With GGA-PBEsol, we obtain for LiLu₂NbO₆ [#146] (in the LiLa₂NbO₆ lattice) an ε(0) of 24.2.